Calculations on the GaAs1−xSbx (x = 0.8125)/AlSb heterojunction (substrate: InAs(001)) with HSE06+SOC yield a conduction band step from the first layer to the second layer of 0.618 eV, a valence band step from the second layer to the first layer of 0.380 eV, a calculated E_g(first layer) of 0.422 eV and a calculated E_g(second layer) of 1.419 eV.

With r2SCAN with HSE06 band edges, we obtain for the 3C-SiC (110)–TiRh3 interface (remark: this method failed its lab check) a Schottky barrier to the conduction band of 0.76 eV and a Schottky barrier to the valence band of 1.46 eV.

Calculations on the AlN (10-10)–ZrIr2 interface with r²SCAN yield an interfacial energy γ of 2.05 J/m2.

Calculations on P21/c MoO2(10-1) on C2/c Nb2O5(100) with r2SCAN+rVV10 with HSE06 band edges (remark: this method failed a lab check: a barrier's change between two metals on one substrate) yield a Schottky barrier to the conduction band of 1.07 eV and a Schottky barrier to the valence band of 3.04 eV.